formula & space group & system & theory & remark & result \\
\hline
heteroepitaxial Si$_{0.5}$Ge$_{0.5}$ on Si(001) constrained to the substrate's in-plane lattice constant & - & Ge atom (bonded to 2 Si at 2.38 Å and 2 Ge at 2.42 to 2.44 Å; 4.4 Å from the defect's centre; 0.7 Å into the Si0.5Ge0.5 from the interface) at interstitial H (charge -1; 0.5 Å into the Si from the interface) in a stack & PBEsol ΔSCF on HSE06 geometries & atoms' shifts narrowly missed their lab check; one small model of the interface & defect-induced shift in the Ge 2p binding energy of the same atom -0.19 eV; Ge 2p initial-state shift referenced to the same atom without the defect -0.18 eV; final-state (screening) contribution to the Ge 2p binding energy shift relative to the same atom in the defect-free structure -0.01 eV \\
hexagonal La2O3 & P-3m1 & Ge on La's site next to interstitial H, charge +2, atom: Ge with 4 O at 1.77 to 1.80 Å, part of the defect & PBEsol ΔSCF on r2SCAN geometries & such values missed their lab check & Ge 2p BE shift referenced to the germanium-on-lanthanum defect with charge +1 0.10 eV \\
GeO2 on Ge(001) & - & Ge atom (bonded to 1 O at 1.78 Å and 3 Ge at 2.47 to 2.54 Å; 1.5 Å from the defect's centre; 1.2 Å into the Ge from the interface) at an O vacancy (charge 0; 0.1 Å into the amorphous GeO2 from the interface) in a stack & PBEsol ΔSCF on HSE06 geometries & atoms' shifts narrowly missed their lab check; one small model of the interface & Ge 2p core-level shift relative to the mean binding energy inside defect-free Ge 0.54 eV; initial-state term of the Ge 2p XPS chemical shift, measured from the mean peak position within the Ge layer of the defect-free model 0.22 eV; Ge 2p XPS shift, screening part (ref. average peak position inside defect-free germanium) 0.32 eV \\